Simulation summary

Formula & Functional & Remark & Hole barrier from the lower sheet into the upper [eV] \\
\hline
vertical MoSi$_{2}$N$_{4}$/GeSe heterostructure of monolayers & r2SCAN+rVV10 with HSE06 band edges & this method failed a lab check: barrier for holes & 1.046 \\